Simulation summary

LAK on r2SCAN geometries gives an O atom (bonded to 2 Ga and 1 Zn; 3.39 Å from the defect) at an O vacancy holding one H (charge +1; as H on metal; the missing O was bonded to 3 Ga and 1 Zn; nearest metals Ga at 1.7 Å, Ga at 2.1 Å, Ga at 2.3 Å, Zn at 2.8 Å and Ga at 3.5 Å) in amorphous oxide of Ga and Zn in the atomic ratio 5:1 (remark: such values missed their lab check; a learned potential made the glass) a ¹⁷O quadrupole coupling C_Q (eQV_zz/h) of 5.25 MHz.